Computed values

[r2SCAN+rVV10] alpha-cristobalite SiO2 (101) surface carrying 4.9 × 10¹⁴ single silanols/cm², band of the bend of OH bonded to Si (the 2nd highest in wavenumber of 3 such; one mode per cell) at the reacting site after the step O-H* + SiMe2(NMe2)2 → O-SiMe2(NMe2)* + HNMe2, simulation cell of 1.6 nm² (remark: not checked against measurements; the product may have lower forms): surface-normal component of the infrared intensity per cell = 5.7 km/mol
[rev-vdW-DF2//r2SCAN+rVV10] clean TiN(100), reaction HfCp2Cl2 → Hf(C5H5)Cl2* + C5H5* (HfCp2Cl2 = dichlorobis(cyclopentadienyl)hafnium), supercell area of 1.16 nm² (remark: r2SCAN+rVV10 missed its lab check on barriers; the path was followed in a higher electronic state): reaction barrier from the adsorbed state = 1.11 eV, apparent barrier (transition state vs. separated reactants) = 0.08 eV
[rev-vdW-DF2//r2SCAN+rVV10] bare C54-TiSi2(001), reaction MoCl5 → MoCl4* + Cl* at a full inhibitor layer of acetic acid (bound by AcOH → C2H3O2* + H*; 3.2 per nm²), 1.57 nm² cell (remark: not checked against measurements; other bonds change too; the slab has a lower form): E(adsorbed products) − E(separated reactants) = -3.01 eV
[LDA + Landauer transport] Co at the Σ7 (111) twist grain boundary in fcc Cu, substituted for Cu, areal solute concentration 2.58 atoms/nm² (remark: the same calculation in r2SCAN missed its lab check on pure metals' clean boundaries; the solute hardly binds there; the solute's site lies off the boundary plane; the solute changed the boundary's structure; the functionals differ widely on the added resistance; what a magnetic solute adds depends strongly on the functional; may not be converged): solute-induced increase in specific grain boundary resistance = 0.221 fΩ m², Sharvin-corrected specific resistance = 0.324 fΩ m², mean electron reflection probability = 26.6 %, G/A (Landauer) = 0.8195 ×10¹⁵ S/m²
[r2SCAN] amorphous InGaZnO4, O atom (bonded to 3 Ga; 2.64 Å from the defect) at an O vacancy (charge +2; the missing O was bonded to 1 In, 2 Ga and 1 Zn; nearest metals Ga at 2.3 Å, In at 2.4 Å, Ga at 2.5 Å, Ga at 2.8 Å and Zn at 2.9 Å) (remark: not checked against measurements; a learned potential made the glass; without the cell's charged background, about 0.2 eV higher per unit of positive charge; with the core hole its sign may differ): O 1s binding energy shift in the initial-state approximation, relative to the O mean in the pristine film = 0.46 eV, O 1s binding energy shift in the initial-state approximation, relative to the same atom without the defect = 0.53 eV
[r2SCAN+rVV10] polar orthorhombic (Pca21) HfO2 with Nd on 12.5% of the cation sites and compensating vacancies on 3.12% of the O sites, stress-free, one quasi-random Hf28Nd4O62 cell, single domain, axis 1 the long one and 3 along the polarization as counted from fluorite (remark: not checked against measurements; the polar phase is strongly distorted): stiffness matrix element C11 = 320 GPa, stiffness matrix element C22 = 404 GPa, stiffness matrix element C33 = 392 GPa, stiffness matrix element C23 = 140 GPa, stiffness matrix element C13 = 98 GPa, stiffness matrix element C12 = 132 GPa
[r2SCAN] HfO2 in Pca21, interstitial H next to interstitial H, in its lowest form at each charge (remark: the pair may not be bound; not checked against measurements): trace of the relaxation volume tensor for q = +2, E_F at the VBM = 3.8 Å^3, relaxation volume in charge state +2 with the Fermi level at the conduction band minimum = 7.3 Å^3, change in formation energy per unit tensile biaxial strain in the (001) plane for charge state +2 with the Fermi level at the valence band maximum = -65 meV/%, formation energy strain slope, uniaxial tension ∥ [100], q = +2, E_F − E_VBM = 0 = -66 meV/%
[LAK on r2SCAN geometries] amorphous mixed oxide of indium, gallium and zinc in the atomic proportions 3:1:1, O atom (bonded to 2 In and 1 Ga; 2.76 Å from the defect) at an O vacancy holding two H (charge 0; as two H on metals; the missing O was bonded to 3 In and 1 Ga; nearest metals Ga at 1.8 Å, In at 2.3 Å, In at 2.7 Å, In at 2.7 Å and In at 3.4 Å) (remark: such values missed their lab check; a learned potential made the glass): nuclear quadrupole coupling constant C_Q of ¹⁷O = 6.19 MHz
[r2SCAN+rVV10//rev-vdW-DF2] elementary step Ru(C2H5)* + * → Ru(C2H4)* + H* on Ru(10-11) (remark: the same calculation in rev-vdW-DF2 missed its lab check; the barrier may be too low, as DFT didn't follow the whole path): activation energy from the adsorbed reactant = 0.25 eV
[DD-PBE0] N-for-O substitution in amorphous In-Ga oxide with 1 In to every 2 Ga, site: O, original first shell: 3 Ga at 1.90/1.90/1.97 Å + 1 In at 2.54 Å (remark: a learned potential made the glass; not checked against measurements, and a related check on crystals missed; a single hole may be bound too weakly; one site in one model): effective U parameter (correlation energy) = -0.85 eV
[RPBE] Σ31 (651)[-111] symmetric tilt grain boundary in bcc Mo (remark: the same calculation in r2SCAN missed its lab check): grain-boundary energy, γ_GB = 1.618 J/m²
[HSE06+rVV10 on r2SCAN+rVV10 geometries] single Ru atom on unsupported pristine monolayer hexagonal BN at 2% equibiaxial tensile strain (remark: not checked against measurements): out-of-plane migration barrier through the layer from the landing site = 5.69 eV
[r2SCAN] nickel disilicide in Fm-3m, #225, free-standing wire, 0.61 nm across and running along [100],, modeled as a periodic Ni4Si8 cell of 12 atoms (remark: partly reconstructed from the ideal cut; magnetic here, unlike the bulk, perhaps spuriously): average bond length change upon relaxation from the ideal cut = 0.1 %, maximum wire width measured from nucleus to nucleus = 4.9 Å
[HSE06 + transition-state theory with r2SCAN prefactors] an O vacancy holding one H in amorphous In-Ga-Zn oxide (In:Ga:Zn = 4:2:3), mean over sites (remark: a learned potential made the glass; not checked against measurements; in r2SCAN it would probably ionise first at some sites): log10 hopping rate [s⁻¹], metal-bound H to OH, lowest-E_a hop, charge state +1, 100 °C = -1.5, log10 hopping rate [s⁻¹], metal-bound H to OH, lowest-E_a hop, charge state +1, 250 °C = 2.7, log10 hopping rate [s⁻¹], metal-bound H to OH, lowest-E_a hop, charge state +1, 400 °C = 5.1
[r2SCAN] layered hexagonal phase of GaN with a boron cation fraction of 8.33%, constrained to stay flat, in-plane cell vectors of the wurtzite phase's (0001) plane scaled by +2% biaxial strain, one special quasi-random Ga44B4N48 cell (remark: not checked against measurements): relative energy with respect to the wurtzite film = 409.6 meV per formula unit
[RPBE//rev-vdW-DF2] CH3Cl* → CH3* + Cl* on the Si-terminated (10-11) surface of hexagonal MoSi2: transition-state level on the energy profile, with the gas-phase reactant as zero = 1.30 eV
[rev-vdW-DF2//r2SCAN+rVV10] clean strained-Si (001) surface (2×1, −1.5% in-plane strain), reaction SiH3CH3(g) → SiH2CH3* + H* (dissociative adsorption) at the two atoms of one dimer (bare Si and bare Si), surface supercell of 2.29 nm² (remark: not checked against measurements): adsorption energy of the reactant before it reacts (negative values mean binding) = -0.52 eV, product energy referenced to the separated reactants = -2.10 eV
[HSE06 on r2SCAN+rVV10 geometries] zinc blende GaN with As on 8.33% of the anion sites, fully relaxed Ga48N44As4 supercell (remark: not checked against measurements): total energy difference with respect to the wurtzite phase = 12.3 meV per formula unit
[HSE06 + Boltzmann transport with a constant mean free path] MoSi2-type TaNi2, relaxed using the r2SCAN functional (remark: the same calculation in r2SCAN missed its lab check; the lattice has imaginary phonons at 295 K in one or more functionals): apparent charge-carrier density from the modulus of the mean Hall constant at 295 K = 6.71 ×10²² cm⁻³, μ_Hall/ℓ (T = 295 K, MFP ℓ in nm) = 0.676 cm²/(V s)
[DD-RSH-CAM] zinc-blende gallium(III) arsenide, Re_Ga (remark: a charge may not be stable): minimum stable charge q_min = -1 e
[r2SCAN+rVV10] amorphous Si:H at 10 at.% H concentration (cell composition H12Si108), reaction Si-Si + NH3 → Si-NH2 + H-Si of one molecule with one Si-Si bond, at one 2.37 Å bond picked as typical, with the attacked Si bonded to 4 Si, and the leaving Si to 4 Si at angles of 90°, 96° and 116° to the bond, at the transition state (remark: a learned potential made the glass; the highest of 2 saddles): Bader charge on the attacked Si atom = 0.62 e, Bader charge on the leaving Si atom = -0.26 e, Bader charge on the N atom of the molecule = -1.45 e, partial charge (Bader) on the transferred H = 0.41 e
[transition-state theory on r2SCAN+rVV10] amorphous Al2O3 with 7.2 OH per nm², reaction O-H* + Ru(EtCp)2 → O-Ru(EtCp)* + EtCpH (Ru(EtCp)2 = bis(ethylcyclopentadienyl)ruthenium) at a full inhibitor layer of aniline (bound by aniline + OH* → C6H6N* + H2O; 4.5 per nm²), less one molecule per cell,, 1.11 nm² cell, gas at 10 Pa (remark: not checked against measurements; a surface atom is drawn up, over an unknown barrier; crowded by its periodic images; from a constrained structure, not a true saddle; one patch of a glass that a learned potential made; the slab has a lower form; with estimated vibrations): log₁₀ of the Arrhenius prefactor for the surface reaction starting from the adsorbed state, in s⁻¹, at 250 °C = 11.9, decadic logarithm of the rate coefficient in s⁻¹ for reaction out of the adsorbed state at 250 °C = -33.6
[r2SCAN+rVV10] unsupported 2-cation-layer Hf0.5Zr0.5O2 (101) slab cleaved from the tetragonal P42/nmc phase, indexing cell 3.6 × 3.6 × 5.2 Å, alternate-plane Hf/Zr order, substitution per face: 4 × (2 F for one O) per 45 Å² (remark: not checked against measurements; the film left that phase as it relaxed, and what it became depends on the search; the phase may yet survive in DFT): bond length averaged over cation layer 1 as counted from each of the two surfaces = 2.083 Å
[PBEsol on r2SCAN geometries] Ta2C in P-3m1, Mo migration by the interstitial mechanism (remark: not checked against measurements): migration barrier within the (001) plane = 2.81 eV, upper bound on the migration barrier for three-dimensional diffusion = 3.39 eV, transition-state solution energy of Mo, highest saddle, vs. elemental bulk Mo = 10.05 eV